Computed values

We ran RPBE//rev-vdW-DF2 on Mo(111) with adsorbed CH₂CHCHCCH₂ (remark: the same calculation in rev-vdW-DF2 missed its lab check) and found that its adsorption energy E_ads (negative = bound) is -2.14 eV and its E_form using CH₄ gas and H₂ gas as references is 5.41 eV.

We ran r²SCAN + Landauer transport on interstitial B at the Σ7 (321)[-111] symmetric tilt grain boundary in CsCl-type RuAl (with 3.0 solute atoms per square nanometre) (remark: this method missed its lab check on pure metals' clean boundaries; the solute changed the boundary's structure; may not be converged) and found that its excess specific resistance relative to the clean boundary is 0.17 fΩ m², its ASR (area-specific resistance) is 1.29 fΩ m², its mean reflection coefficient for electrons is 63.9 % and its Landauer conductance per unit cross-sectional area is 0.4944 ×10¹⁵ S/m².

When the reaction O-H* + MoCp2H2 → O-MoH(C5H5)2* + H2 (MoCp2H2 = bis(cyclopentadienyl)dihydridomolybdenum) on amorphous SiO₂ with 4.1 OH/nm² (surface cell area 1.45 nm²) is calculated with ωB97M-V//r²SCAN+rVV10 (remark: not checked against measurements; one patch of a glass that a learned potential made; the reference surface relaxed to a lower form; the slab has a lower form; the surface rearranged as it relaxed), the final-state energy with products adsorbed, relative to reactants at infinite separation is -1.00 eV, the net reaction energy with reactants and products at infinite separation is -0.92 eV and the desorption energy E_des of the gas-phase product is 0.08 eV.

We ran HSE06 on r²SCAN geometries on a Ga atom (bonded to 4 O; 2.82 Å from the defect) at an O vacancy holding one H (charge -1; as H on metal; the missing O was bonded to 1 In, 1 Ga and 1 Zn; nearest metals Zn at 1.8 Å, In at 2.4 Å, Ga at 2.8 Å, In at 2.9 Å and Zn at 3.0 Å) in amorphous InGaZnO4 of low density (5.53 g/cm³) (remark: such values missed their lab check; a learned potential made the glass; metals trap two of the electrons, and in HSE06 such forms are almost never as stable as charge +1; includes a lasting rearrangement of the glass) and found that its C_Q (e²qQ/h) of ⁷¹Ga is 25.4 MHz.